First-principles data

Y2CuSi3 [Imm2] by r²SCAN -> plasma frequency 3.84 eV, rms Fermi velocity 5.74 ×10⁵ m/s, resistivity times mean free path 20.5 ×10⁻¹⁶ Ω m², lowest plasma frequency 3.21 eV, highest plasma frequency 4.29 eV, resistivity times mean free path along best axis 15.5 ×10⁻¹⁶ Ω m²
NiPdAuZn [F4̄3m, no. 216] by r²SCAN -> plasma frequency 4.89 eV, rms Fermi velocity 4.97 ×10⁵ m/s, resistivity times mean free path 10.7 ×10⁻¹⁶ Ω m²